Simulation summary

r²SCAN+U gives Sr8Ti5Re3O24 [P-1] a magnetic moment of 0.00 Bohr magnetons per atom.